Computed values

With TASK, we obtain for a vacant O site with 2 of the surrounding O atoms replaced by 2 N near the SiO<sub>2</sub>/InGaZnO<sub>4</sub> interface (both amorphous, model 2) (in the amorphous InGaZnO<sub>4</sub>, 6.6 Å away from interface 1) (remark: one site in one model; the glass itself may hold the carrier; involves a charge at which two N have bonded as N2 or its anion; the defect moves or rebonds away from this site; includes a wider rearrangement of the stack; an unsure charge correction; the same calculation in HSE06 missed its lab check) a transition level above valence band of amorphous InGaZnO4 (+6/+2) of 1.63 eV.